{"compound": "PtAg5Au4", "space_group": "P4/mmm", "method": "DFT (r2SCAN)", "optical dielectric constant (real part, 633 nm)": -14, "imaginary part of the dielectric function at 633 nm": 7.9}
{"compound": "MgTiNiPt", "space_group": "F-43m", "method": "DFT (r2SCAN)", "optical dielectric constant (real part, 633 nm)": -1.1, "imaginary part of the dielectric function at 633 nm": 20}
{"compound": "Ti4Ir3Cu", "space_group": "Fmmm", "method": "DFT (r2SCAN)", "optical dielectric constant (real part, 633 nm)": 1.5, "imaginary part of the dielectric function at 633 nm": 18}
{"compound": "LaAu3Zn9", "space_group": "C2/m", "method": "DFT (r2SCAN)", "optical dielectric constant (real part, 633 nm)": -13, "imaginary part of the dielectric function at 633 nm": 18}